Computed values

When Te incorporated on the Se sublattice in GeAsSe (Pnna) is calculated with r2SCAN+rVV10, the dNN(Te–Ge) at q = 0 is 2.55 Å and the Δr(Te) from the lattice site, q = 0 is 0.17 Å.